Compound	Space group	Theory	Volume per atom [Å³ per atom]
magnesium indium telluride	I-42m	r2SCAN+rVV10	35.1
La4AsTe2Se	P2/m	r2SCAN+rVV10	31.2
PaBr2Cl	Imm2	r2SCAN+rVV10	30.1
MgCoAl3	Pnma	r²SCAN	16.1
LiCeBe2H8	P-3	r²SCAN	9.5
LaNiPN	P4/nmm	r²SCAN	14.7
Ba2ScPt4Ga3	P-4m2	r²SCAN	21.6
MgGa2Te2Se2	P1	r2SCAN+rVV10	28.5